r2SCAN+rVV10 predicts that tetragonal cesium palladium iodide (Cs2PdI4) in P4/mmm, no. 123 has a ρ$_{calc}$ of 4.26 g/cm^3, an energy relative to competing phases of 33 meV per atom and a cohesive energy per atom of 2.80 eV/atom.